HSE06+D3(BJ)//r2SCAN+rVV10 run on Ag_6 on clean α-Al2O3(0001), unreacted with the surface (remark: the same calculation in r2SCAN+rVV10 missed its lab check; the flat form isn't level) finished: energy of the heaped or upright form less the flat-lying form = 0.55 eV
RPBE run on adsorbed Ti cluster of size n = 5 on Cu(111), unreacted with the surface (remark: the same calculation in r2SCAN+rVV10 missed its lab check) finished: energy of the heaped or upright form less the flat-lying form = 0.09 eV
HSE06+D3(BJ)//r2SCAN+rVV10 run on cluster of 4 copper atoms on the (101) face of α-cristobalite SiO2 bearing 4.9 silicon-hydrogen bonds per square nanometer, unreacted with the surface (remark: the same calculation in r2SCAN+rVV10 missed its lab check; rests on an intact structure that is metastable against reacting with the surface) finished: energy of the heaped or upright form less the flat-lying form = 0.38 eV
r2SCAN+rVV10 run on Au_5 on clean distorted-cubic TaN(100), unreacted with the surface (remark: this method missed its lab check; the thin slab's layers came apart, and that gain counts as binding; a larger cell may hold a lower, longer shape; the slab's magnetism may be an artefact; a soft, vacancy-free slab, unlike the real crystal) finished: energy of the heaped or upright form less the flat-lying form = 0.46 eV
r2SCAN+rVV10 run on Fe_4 cluster on monolayer MoS2, unreacted with the surface (remark: this method missed its lab check; the flat form isn't level) finished: energy of the heaped or upright form less the flat-lying form = -0.78 eV
r2SCAN+rVV10 run on a 2-atom Mo cluster on TiN(111), with a full layer of O in the places of the next N, unreacted with the surface (remark: this method missed its lab check; an idealized termination) finished: energy of the heaped or upright form less the flat-lying form = 0.64 eV
RPBE run on adsorbed Al cluster of size n = 5 on Ru(0001), unreacted with the surface (remark: the same calculation in r2SCAN+rVV10 missed its lab check) finished: energy of the heaped or upright form less the flat-lying form = 1.58 eV
r2SCAN+rVV10 run on a 5-atom Co cluster on bare β-Mo2N(001), unreacted with the surface (remark: this method missed its lab check; rests on an intact structure that is metastable against reacting with the surface; the program warned about an electronic state; the slab's magnetism may be an artefact) finished: energy of the heaped or upright form less the flat-lying form = 0.26 eV
DFT (PBEsol) run on Ti_4 on Si(111):CH3, one CH3 per outermost Si atom, unreacted with the surface (remark: the same calculation in r2SCAN+rVV10 missed its lab check; a much lower form may have been missed; rests on an intact structure that is metastable against reacting with the surface; the flat form may be barely stable, or a saddle) finished: energy of the heaped or upright form less the flat-lying form = -2.89 eV
rev-vdW-DF2 run on Nb_2 cluster on monolayer WSe2, unreacted with the surface (remark: the same calculation in r2SCAN+rVV10 missed its lab check) finished: energy of the heaped or upright form less the flat-lying form = 0.44 eV
DFT (PBEsol) run on cluster of 5 Zn atoms on the bare AlN(10-10) surface, unreacted with the surface (remark: the same calculation in r2SCAN+rVV10 missed its lab check) finished: energy of the heaped or upright form less the flat-lying form = 0.55 eV
DFT (PBEsol) run on 5-atom rhenium nucleus on the graphene surface, unreacted with the surface (remark: the same calculation in r2SCAN+rVV10 missed its lab check) finished: energy of the heaped or upright form less the flat-lying form = -2.16 eV